Computed values

AlTi4N3 in P63/mmc, dilute Fe solute by r2SCAN (remark: it replaces Al; with a chemical potential of -0.69 eV for the replaced atom) => heat of solution ΔH_sol from the pure element 0.94 eV
Au, dilute Ag solute by r2SCAN (remark: it replaces Au) => heat of solution ΔH_sol from the pure element -0.23 eV, dissolution enthalpy under solute-saturated conditions 0.02 eV, ΔV on adding the solute -0.4 Å³ per solute atom, strongest solute–vacancy binding energy among neighboring sites -0.04 eV
antiperovskite Mn₄N, dilute Co solute by r2SCAN (remark: it replaces Mn; with a chemical potential of -0.04 eV for the replaced atom) => heat of solution ΔH_sol from the pure element -0.46 eV
orthorhombic Cu₂GeSe₃, dilute Hf solute by r2SCAN (remark: it replaces Ge; with a chemical potential of 0.0 eV for the replaced atom) => heat of solution ΔH_sol from the pure element -2.41 eV
cubic ordered Hf₀.₇₅Ti₀.₂₅N in Pm3̄m, dilute Cu solute by r2SCAN (remark: it replaces Ti; with a chemical potential of -2.13 eV for the replaced atom) => heat of solution ΔH_sol from the pure element 0.98 eV
rock-salt MnN, dilute Si solute by r2SCAN (remark: it replaces Mn; with a chemical potential of -0.57 eV for the replaced atom) => heat of solution ΔH_sol from the pure element -0.66 eV
RuO2 in P42/mnm, dilute Co solute by r2SCAN (remark: it replaces Ru; with a chemical potential of -1.38 eV for the replaced atom) => heat of solution ΔH_sol from the pure element -1.23 eV
orthorhombic LuPt₂Si in Pnma, dilute Fe solute by r2SCAN (remark: it replaces Si; with a chemical potential of -1.17 eV for the replaced atom) => heat of solution ΔH_sol from the pure element 0.72 eV